First-principles data

[r²SCAN] LaRh intermetallic (space group No. 63), (001) surface, outermost layer LaRh, subsurface LaRh: work function = 2.89 eV
[r²SCAN] CrMnAl (space group I4mm), (101) surface, ending in Al over Cr: work function = 4.28 eV
[r²SCAN] L12 titanium trialuminide, (110) surface, outermost layer 2 Al, subsurface TiAl: work function = 4.11 eV
[r²SCAN] ScMgPt2Ga4 intermetallic (space group No. 38), (001) surface, outermost layer Mg, subsurface 2 Ga: work function = 3.85 eV